First-principles data

r2SCAN+D3(BJ) predicts that a neutral Cd-on-Sn antisite in CdSnZnO3 [P2_1/m, no. 11] (24-atom cell) has a mean outward shift of the defect site's first shell of neighbours of 0.138 Å and a largest shift of a host atom of 0.467 Å.

HSE06 predicts that a neutral vacant S site (next to 3 Cd and 1 Zn) in CdZn5S2Se4 [P3m1, no. 156] (36-atom cell) has a mean outward shift of the defect site's first shell of neighbours of -0.291 Å and a largest shift of a host atom of 0.484 Å.

r2SCAN gives a neutral vacant Cd site (site 2 of 2) in MgBeCd2Te4 [Cm, no. 8] (48-atom cell) a mean outward shift of the defect site's first shell of neighbours of -0.267 Å and a largest shift of a host atom of 0.421 Å.

r2SCAN+D3(BJ) predicts that a neutral vacant S site (site 2 of 6) in TaWS3Se [Pm, no. 6] (24-atom cell) has a mean outward shift of the defect site's first shell of neighbours of -0.103 Å and a largest shift of a host atom of 0.128 Å.

r2SCAN gives a neutral vacant Zr site in Zr6NO [P-31c, no. 163] (32-atom cell) a mean outward shift of the defect site's first shell of neighbours of 0.174 Å and a largest shift of a host atom of 0.206 Å.

r2SCAN predicts that a neutral In-on-Sn antisite in Ba5In2Sn [Fmmm, no. 69] (32-atom cell) has a mean outward shift of the defect site's first shell of neighbours of 0.029 Å and a largest shift of a host atom of 0.381 Å.

r2SCAN gives a neutral Pt vacancy (site 3 of 4) in ZrTi2Pt9 [P4/mmm] (24-atom cell) a mean outward shift of the defect site's first shell of neighbours of -0.036 Å and a largest shift of a host atom of 0.061 Å.

r2SCAN gives a neutral vacant Se site in BaAg2InSe4 [I-42m, no. 121] (32-atom cell) a mean outward shift of the defect site's first shell of neighbours of 0.585 Å and a largest shift of a host atom of 0.976 Å.

r2SCAN predicts that a neutral vacant Ga site (site 5 of 5) in In2Ga5Sb7 [P1, no. 1] (28-atom cell) has a mean outward shift of the defect site's first shell of neighbours of -0.294 Å and a largest shift of a host atom of 0.362 Å.

r2SCAN predicts that a neutral Al-on-Ni antisite (site 1 of 4) in PtNi4CuAl6 [P4mm, no. 99] (24-atom cell) (remark: doubtful: the result may have an error that comes from the set-up or the analysis) has a mean outward shift of the defect site's first shell of neighbours of 0.043 Å.

r2SCAN gives a neutral vacant Mg site (site 1 of 3) in Mg5Pt6Al [Immm, no. 71] (24-atom cell) a mean outward shift of the defect site's first shell of neighbours of -0.034 Å and a largest shift of a host atom of 0.153 Å.

PBEsol gives a neutral Ir vacancy (5-fold site) in NpIr2Si2 [P4/nmm] (40-atom cell) (remark: not the ground state) a mean outward shift of the defect site's first shell of neighbours of -0.223 Å and a largest shift of a host atom of 0.243 Å.